With HSE06 hybrid DFT, we obtain for K2Ca2WO6 in C2/m, monoclinic a calculated Eg^dir of 4.94 eV, a calculated fundamental gap including spin–orbit effects of 4.88 eV and a calculated direct band gap with SOC of 4.88 eV.